{"compound": "zinc-blende CdTe", "system": "Na at the Cd position, charge -1", "method": "DFT-r2SCAN", "remark": "such values missed their lab check, which had only other elements", "initial-state E_B(defective) − E_B(pristine) for Te 3d, averaged over 3 atoms 2.9 Å from the defect center [eV]": -0.74, "initial-state Te 3d core-level shift ΔE_B with respect to the perfect crystal for the atom at 3.0 Å from the defect centre [eV]": -0.73, "initial-state E_B(defective) − E_B(pristine) for Cd 3d, averaged over 5 atoms 4.6 Å from the defect center [eV]": -0.31, "initial-state E_B(defective) − E_B(pristine) for Cd 3d, averaged over 7 atoms 4.7 Å from the defect center [eV]": -0.31}